DFT results

Crystal; Symmetry; Case; Functional; Result
MgMnPd6; I4mm; neutral Mg vacancy, 32-atom cell; r²SCAN+rVV10; "density of states within about 0.4 eV of the Fermi level 0.771 states/eV per atom; spin polarisation near the Fermi level -11.15 %; largest spin moment on one atom 4.304 μB"
orthorhombic NbTiZrScC4; #74; -; GGA-PBEsol; "density of states within about 0.4 eV of the Fermi level 0.185 states/eV per atom; highest zone-centre vibration of the computed cell 720.1 cm⁻¹; energy of mixing from ScZr2NbC4 and ScTi2NbC4 in the Imma structure 35.77 meV/atom"
orthorhombic CrW5Mo3; #44; -; GGA-PBEsol; "density of states within about 0.4 eV of the Fermi level 0.585 states/eV per atom; energy of mixing from Mo8Cr and W8Cr in the I4/mmm structure -5.276 meV/atom"
monoclinic AuRhIrLa2; #6; -; r²SCAN-L; "density of states within about 0.4 eV of the Fermi level 0.630 states/eV per atom; energy of mixing from La2Rh2Au and La2Ir2Au in the Cmmm structure -1.551 meV/atom"